Simulation summary

transition-state theory on HSE06-D3(BJ)//r2SCAN+rVV10 with a ωB97M-V cluster correction run on otherwise H-covered Si(110), reaction SiH2Cl2(g) → SiH2Cl* + Cl* (dissociative adsorption) at two bonded surface atoms (bare Si and bare Si), 1.25 nm² cell (remark: r2SCAN+rVV10 missed its lab check on barriers) finished: log10 of the rate constant of crossing the barrier in s⁻¹ (from the adsorbed state, 800 °C) = 11.3, log10 of the rate constant of crossing the barrier in s⁻¹ (from the adsorbed state, 1000 °C) = 11.3
transition-state theory on HSE06-D3(BJ)//r2SCAN+rVV10 run on otherwise clean Si(111)-(2×2) with adatoms, reaction Cl* + H* → HCl(g) (recombinative desorption) at an adatom and the nearest rest atom (Si-Cl and Ge-H), 1.54 nm² cell (remark: r2SCAN+rVV10 missed its lab check on barriers; the products lie above the transition state) finished: log10 of the rate constant of crossing the barrier in s⁻¹ (400 °C) = -1.5, log10 of the rate constant of crossing the barrier in s⁻¹ (600 °C) = 2.0, log10 of the rate constant of crossing the barrier in s⁻¹ (800 °C) = 4.2, log10 of the rate constant of crossing the barrier in s⁻¹ (1000 °C) = 5.6